Simulation summary

## GeS, neutral S vacancy in a sheet, 32-atom cell
HSE06 results
thickness t measured between outermost atomic centres: 1.370 Å
average outward breathing displacement of the defect's nearest neighbours: -0.288 Å
max. displacement of host atoms: 0.300 Å

## tetragonal Ba3CaMg2(101) surface in #123, film thickness 8.2 Å
r²SCAN results
WF: 2.6 eV